Calculated properties

trigonal ReMo2O9 [P-3m1] | TPSS (remark: doubtful: it includes the strain energy of another functional's geometry) | formation energy from the elements -1.75 eV atom⁻¹